DFT results

WPd₇ (space group I4/mmm), at 1.5 GPa by r²SCAN => atomic volume 14.9 Å³ per atom
CdZn₃O₄ (space group P4̄m2) by CHGNet 0.3.0 (machine-learned potential) => atomic volume 13.5 Å³ per atom
Sc₄Pt₃Zn (space group P4/mmm), under biaxial strain of -1.6% in the (001) plane by PET-OMat-S (machine-learned potential) => atomic volume 18.0 Å³ per atom
ScBi₂SeS₃Cl (space group Cm) by r²SCAN => atomic volume 25.0 Å³ per atom